Computed values

Within r2SCAN, ZrN in Fm-3m (shear plane (110), shear direction [1-10], isotropic tension held at 2 GPa, remaining stresses relaxed, with the hydrostatically expanded crystal as the stress and strain reference) (remark: past the first instability in r2SCAN) is found to have a minimum eigenvalue of the acoustic tensor at 14% shear strain of 54.9 GPa and a minimum eigenvalue of the acoustic tensor at 17.5% shear strain of 7.0 GPa.
V_O with NH added, near the amorphous Al2O3/amorphous In3GaZn2O8 interface (depth in a-In3GaZn2O8 = 0.4 Å, relative to interface 1) was studied in HISS (remark: one site in one model; a lower structure may be missing; the passivant doesn't stay bonded at the defect; includes a wider rearrangement of the stack; an unsure charge correction; not checked against measurements), where its Eb vs. free NH radical (EF = E_VBM of a-In3GaZn2O8, positive if bound) equals 9.13 eV and its binding energy with respect to the gas-phase NH radical (positive when bound) for a Fermi level in the middle of the amorphous In3GaZn2O8 band gap equals 2.76 eV.
one Zr atom on a perfect InSe monolayer without a substrate was studied in rev-vdW-DF2 on r²SCAN+rVV10 geometries (remark: the same calculation in r2SCAN+rVV10 missed its lab check; a lower state that displaces an atom of the sheet isn't counted), where its binding energy at the most stable site, relative to the free atom (positive = bound) equals 4.38 eV.
Within r²SCAN+rVV10, the etch step O3(g) → O (on 1 S) + O2 (near the surface, with no covalent bond to it) (O3 breaking its O-O bond) on MoS2 monolayer (A = 1.40 nm² per surface cell) (remark: not checked against measurements; a spin crossing wasn't calculated; its electronic state is in doubt) is found to have an activation barrier in the reverse direction of 2.81 eV.
Within HSE06 at r²SCAN's lattice, a defect pair of N replacing O and Ti replacing Zr (NO–TiZr) in monoclinic ZrO2 (defect charge +2, O site with CN = 3, C1 point symmetry) is found to have a nitrogen–oxygen bond distance in the defect center of 1.354 Å.
the vapor-phase oxidative addition (OA) step Co(CO)3 + CH3OH → CoH(CH3O)(CO)3 was studied in CCSD(T)//ωB97X-D3(BJ) (remark: the same calculation in ωB97M-V missed its lab check on activation energies; a large T1 diagnostic; its basis overbinds saddles with such heavy atoms, so the barrier is probably too low), where its ΔH‡(298 K) relative to separated reactants on the doublet surface equals 58.3 kJ/mol.
Within HSE06 + one-dimensional multiphonon theory, Tc replacing Al (TcAl) in AlN (total spin moment of 2 μB in the +2 charge state and 1 μB in the +1 charge state) (remark: such values missed their lab check badly, and real capture can be far faster) is found to have a direct non-radiative multiphonon capture cross-section for holes at 300 K, defect initially in charge state +1 of 1.8e-24 cm², a direct non-radiative multiphonon capture cross-section for holes at 450 K, defect initially in charge state +1 of 1.3e-23 cm², a direct multiphonon hole capture coefficient at 300 K for the defect in charge state +1 of 1.6e-17 cm³/s and a thermal activation energy of σp near 300 K, hole capture by the defect in charge state +1 of 0.12 eV.
A defect pair of F replacing C and N replacing C (FC–NC) in 4H-SiC (4H polytype, charge -1, C1 symmetry, atom: the defect's F, with 2 Si as neighbours) was studied in r2SCAN, where its Si-F-Si angle equals 120 degrees.
The band of the Mo-O stretch of O bonded to three Hf and Mo (mixed with the Mo-O stretch of OH bonded to Hf and Mo; Hf-O stretch of O bonded to three Hf and Mo; one mode per cell) at the reacting site after the step O-MoF5* + H2O → O-MoF4(OH)* + HF (earlier: MoF6 binds at O-H and loses F as HF) on hydroxylated (-111) surface of monoclinic HfO2 with 2.3 terminal OH/nm² and 2.3 bridging OH/nm² (A_cell = 1.3 nm²) was studied in PBEsol (remark: other bonds also changed, which the equation doesn't show; the product may have lower forms), where its average interatomic distance in the bonds that stretch equals 2.031 Å.
An In atom (with a share of the trapped electrons; neighbours O at 2.09, 2.10 and 2.11 Å; nearest metal In at 2.74 Å; 2.12 Å from the defect) at an O vacancy (charge 0; the missing O was bonded to 3 In and 1 Zn; nearest metals In at 1.8 Å, In at 2.1 Å, Zn at 2.4 Å, In at 2.4 Å and Ga at 2.9 Å) in non-crystalline In–Ga–Zn oxide with [In]:[Ga]:[Zn] = 3:1:1 was studied in HSE06 ΔSCF on r²SCAN geometries (remark: not checked against measurements; a learned potential made the glass), where its In 3d core-level binding energy shift relative to the In average in the defect-free film equals 0.00 eV.
A defect pair of substitutional C and substitutional N (CGe–NGe) in Ge (at the measured lattice, charge -3, C1 symmetry, local vibrational mode: the 4th highest of 5) was studied in r2SCAN, where its harmonic ¹⁴N → ¹⁵N isotope shift for the defect N atom equals -1.9 cm^-1 and its ¹²C→¹³C isotope shift of the harmonic frequency for the defect's C atom equals -13.3 cm^-1.
Mn replacing Sn (MnSn) in rutile SnO2 (charge +1, spin 2, about C2v symmetry, nucleus: Sn with 6 O at 2.06 to 2.09 Å, 3.16 Å from the atom with the most spin, mean of 2 alike) was studied in PBEsol on HSE06 geometries, where its site spin magnetisation (Voronoi-cell integration) equals 0.008 electrons.
A surface Ni atom (bonded to 6 Si, and to Nb of the adsorbate; 1.3 Å below the adsorbate-free surface's top heavy atom; one of 2 alike) beside reacted NbCl5 (split into Cl3Nb (on Ni and Si), Cl (on Si) and Cl (on Ni and Si)) on NiSi(010) (clean surface, Pnma indexing, b = shortest axis) (at a coverage of 0.89/nm²) was studied in r²SCAN+rVV10 (remark: the thin slab distorts; the surface is metastable, as it has a lower form; other products may be lower), where its d_min(Ni–Si) equals 2.31 Å, its maximum Ni–Si bond length equals 2.51 Å and its d(Ni–Nb_ads) equals 2.73 Å.
Within r2SCAN, a Zn atom (bonded to 4 O; 2.30 Å from the defect) at interstitial H (charge +1; as a hydroxyl; nearest metals Zn at 2.3 Å, In at 2.4 Å, In at 2.4 Å, In at 2.6 Å and In at 3.7 Å) in amorphous indium zinc oxide with an atomic In:Zn ratio of 5:1 (remark: not checked against measurements; a learned potential made the glass; without the cell's charged background, about 0.2 eV higher per unit of positive charge; with the core hole its sign may differ) is found to have an initial-state Zn 1s core-level shift (CLS) from the mean Zn binding energy in the defect-free film of -0.04 eV and an initial-state zinc 1s core-electron binding energy minus that of the same atom without the defect of 0.24 eV.
MgZnO2 (Pmc21) with Nb on 3.12% of the Zn sites (6.6×10²⁰ cm⁻³) (ordered alloy, periodic array of neutral dopants, at the undoped r2SCAN lattice) was studied in r2SCAN (remark: the same calculation in HSE06 missed its lab check), where its SOC-induced change in the optical effective mass (undoped host, rigid-band approximation, same electron concentration) equals 0.0 %.
An O atom (bonded to 1 In and 2 Ga; 2.87 Å from the defect) at an O vacancy (charge 0; the missing O was bonded to 3 Ga; nearest metals Ga at 1.5 Å, Ga at 1.6 Å, Ga at 2.3 Å, In at 3.5 Å and Ga at 3.7 Å) in amorphous In-Ga oxide (In:Ga = 1:5) was studied in r2SCAN (remark: not checked against measurements; a learned potential made the glass; with the core hole its sign may differ), where its initial-state O 1s core-level shift (CLS) from the mean O binding energy in the defect-free film equals 0.00 eV and its initial-state oxygen 1s core-electron binding energy minus that of the same atom without the defect equals 0.32 eV.
Within rev-vdW-DF2, dissociation of adsorbed N(CH3)2 into CH3NCH2* and H* on Al-terminated NiAl(100) (remark: the barrier may be too low, as DFT didn't follow the whole path) is found to have a length of the breaking C-H bond in the transition state of 1.85 Å, a ν‡ (magnitude of the imaginary frequency, fixed slab) of 289 cm^-1, a net QTAIM charge on the adsorbate in the transition state of -0.94 e and a zero-point energy correction to the forward activation energy of -0.15 eV.
the reaction Cu(Me-amd)* + H* → Cu* + HMe-amd* on Al-terminated θ-CuAl2(001) precovered with 16.4 H per nm² (1.46 nm² cell, HMe-amd: N,N'-dimethylacetamidine, Me-amd: N,N'-dimethylacetamidinate) was studied in optB88-vdW//rev-vdW-DF2 (remark: the same calculation in rev-vdW-DF2 missed its lab check on clean surfaces' barriers; the surface itself rearranges; the layer rearranges into a higher form than its reference, and a lower one may exist; an adsorbed state may be short-lived; it may split as it lands; the barrier may be too high, as the path starts above the reactants' lowest state; the search may have missed a lower arrangement of the layer; may include a further rebuilding of the surface; a lower path, on which other bonds change too, may exist; the barrier may be too low, as DFT didn't follow the whole path; DFT didn't follow the whole path), where its Ea relative to separately adsorbed reactants equals 2.64 eV.
a carbon vacancy close to the interface between a SiO2 overlayer and 4H-SiC(1-100) (at a depth of 1.2 Å in the 4H-SiC from interface 2, site bound to 4 Si) was studied in HSE06 (remark: one site in one model), where its net spin moment, q = -1 equals 1 μB, its R_min(Si-Si) across the vacancy (charge -1) equals 2.43 Å and its largest local magnetic moment by Hirshfeld analysis, on Si, charge state -1 equals 0.19 μB.
Within HSE06 on r²SCAN geometries, an O atom (bonded to 3 Zn; to 1 In and 3 Zn without the defect; 3.39 Å from the defect) at an O vacancy with two H 4.3 Å away (charge 0; as two H on metals; the missing O was bonded to 4 In; the metals nearest to the vacant site are In at 2.2 Å, In at 2.7 Å, In at 2.7 Å, In at 2.9 Å and Zn at 3.0 Å) in amorphous In-Zn oxide (In:Zn = 1:2) (remark: such values missed their lab check; a learned potential made the glass; includes a lasting rearrangement of the glass) is found to have a ¹⁷O quadrupole coupling constant (C_Q) of 4.77 MHz.
Within r²SCAN+rVV10, GaN(10-10), with one OH on each top Ga and one H on each top N, after replacing 6.1 OH per nm² by Cl (0.99 nm² cell) is found to have a q_Ga from Bader analysis before modification, averaged over surface Ga that will bond to 1 added Cl of 1.75 e, an average Bader charge on surface Ga atoms with 1 added Cl, after surface modification of 1.67 e, a dbb(Ga–N), mean over intact back bonds, before modification, surface Ga bonded to 1 added Cl of 1.946 Å and a mean d(Ga–N) of intact back bonds, post-modification, surface Ga with 1 added Cl of 1.945 Å.
Sr on Hf's site next to interstitial H in HfZrO4 in Pc (polar orthorhombic phase, Hf and Zr in alternate (001) planes, charge 0, spin 1/2, about C1 symmetry, nucleus: Zr with 7 O at 2.02 to 2.29 Å, 4.02 Å from the atom with the most spin) was studied in HSE06 (remark: this charge is never the stable one), where its e²qQ/h (⁹¹Zr) equals 24.9 MHz, its asymmetry parameter η equals 0.50, its site spin magnetisation (Voronoi-cell integration) equals 0.009 electrons, its Ns↑ − Ns↓ in the atom's PAW sphere equals 0.002 electrons, its Np↑ − Np↓ in the atom's PAW sphere equals 0.003 electrons and its integrated d spin density inside the atomic PAW sphere equals 0.003 electrons.
the Mg cluster of 2 atoms on β-Si3N4(10-10) carrying 4.5 NH2/nm² and 4.5 NH/nm² (putative global minimum, unreacted with the surface) was studied in r²SCAN+rVV10 (remark: this method missed its lab check), where its −E_form per atom of the adsorbed cluster, relative to isolated adatoms (positive = stable) equals 0.14 eV, its E_detach (one atom to an isolated adatom) equals 0.28 eV, its E/atom above the bulk metal equals 1.32 eV and its mean adsorption energy per atom relative to free atoms (positive = exothermic) equals 0.50 eV.
Within PBEsol, the band of the O-H stretch of hydrogen-bonded OH bonded to Hf and Si (one mode per cell) at the reacting site after the step O-HfI3* + H → O-HfI2* + HI (earlier: HfI4 binds at O-H and loses I as HI) on low-cristobalite SiO2(101) (single-silanol coverage: 4.9 nm⁻²) (A_cell = 1.6 nm²) (remark: not checked against measurements; the product may have lower forms) is found to have an infrared band strength per cell for out-of-plane polarisation of 8.4 km/mol.
Within G0W0@ωB97X-D3(BJ)//ωB97X-D3(BJ), gaseous Ge(NMe2) (name: (dimethylamido)germanium) (remark: not checked against measurements) is found to have an EB of occupied level 7 (numbered from the HOMO, degenerate levels grouped) of 14.1 eV, an EB of occupied level 8 (numbered from the HOMO, degenerate levels grouped) of 14.3 eV, an EB of occupied level 9 (numbered from the HOMO, degenerate levels grouped) of 15.4 eV, an EB of occupied level 10 (numbered from the HOMO, degenerate levels grouped) of 15.7 eV, an EB of occupied level 11 (numbered from the HOMO, degenerate levels grouped) of 16.9 eV and an EB of occupied level 12 (numbered from the HOMO, degenerate levels grouped) of 20.6 eV.
Within optB86b-vdW on r²SCAN geometries, Zr on Si's site in IrSi in Pnma (rich limits set by the pure elements or spontaneous vacancies, ignoring other compounds) (remark: not checked against measurements) is found to have a heat of solution of bulk zirconium at the Ir-rich limit of -0.61 eV and a heat of solution of bulk zirconium at the Si-rich limit of 0.69 eV.
The band of the Al-O stretch of OH bonded to two Al (one mode per cell) at the reacting site after the step O-HfCl3* + H2O → O-HfCl2(OH)* + HCl (earlier: HfCl4 binds at O-H and loses Cl as HCl) on hydroxylated α-Al2O3(0001) with a bridging OH density of 15.3 nm⁻² (A_cell = 1.4 nm²) was studied in PBEsol (remark: not checked against measurements; the product may have lower forms; less sure, as it couples to atoms that were held; rough, from few k-points), where its sum of the two in-plane components of the infrared intensity per cell equals 310 km/mol.
P_i diffusion in MoSi2 in I4/mmm (kick-out path with P replacing lattice Si, slowest axis, lying in the (001) plane) was studied in r²SCAN + harmonic transition-state theory (remark: not checked against measurements; most of the impurity would be trapped at vacancies, so a measured diffusivity would be lower), where its base-10 logarithm of the diffusivity D (m²/s) at 100 °C equals -25.6, its base-10 logarithm of the diffusivity D (m²/s) at 400 °C equals -17.2, its base-10 logarithm of the diffusivity D (m²/s) at 800 °C equals -13.3, its apparent activation energy of the diffusion coefficient at 400 °C equals 1.40 eV and its log10 of the diffusion pre-exponential factor D0 (m²/s) at 400 °C equals -6.7.
Be replacing Zn (BeZn) in ordered inverse spinel Zn2SnO4 in P4122 (site 4a, first coordination shell 6 × O, average site–O distance 2.13 Å) was studied in DD-RSH-CAM (remark: the carriers may be the host's own; a charge may not be stable; the host's gap may be too wide), where its (2+/1+) defect level above the top of the valence band equals 1.15 eV and its (2+/1+) defect level below the bottom of the conduction band equals 3.63 eV.
Within PBEsol, Ru36W54N10 in the amorphous state (formed by rapid cooling of the melt) (remark: a learned potential made the glass) is found to have a typical N–N nearest-neighbor distance of 3.06 Å, a typical distance from N to its nearest Ru neighbor of 2.10 Å, a typical distance from N to its nearest W neighbor of 2.03 Å, a typical Ru–Ru nearest-neighbor distance of 2.61 Å, a typical distance from Ru to its nearest W neighbor of 2.55 Å and a typical W–W nearest-neighbor distance of 2.67 Å.
the aqueous cleavage of the Si-O bond of Si-OH at a corner of the cage Si4O6, whose other corners bear H (a cluster model of SiO2) by OH⁻ (3 further explicit waters, etchant at 1 mol/L, an alternative to the lowest path found, associative path) was studied in r²SCAN-D4/SMD//B3LYP-D4 (remark: this method missed its lab check), where its Δ‡G at 25 °C (greatest increase from the reactants or any preceding local minimum) equals 59.4 kJ/mol.
Within HSE06 on r²SCAN+rVV10 geometries, monoclinic (P21/c) Hf0.5Zr0.5O2 with N on 3.12% of the anion sites and compensating vacancies on 1.56% of the O sites (clamped to the polar phase's (001) plane at -2% biaxial strain, in its own lowest orientation, one quasi-random Hf16Zr16O61N2 cell) (remark: not checked against measurements) is found to have a HOMO offset relative to the polar Pca2_1 film, with levels aligned at the anions of 0.04 eV and a conduction band minimum relative to that of the polar Pca21 film (aligned at the anions) of 0.19 eV.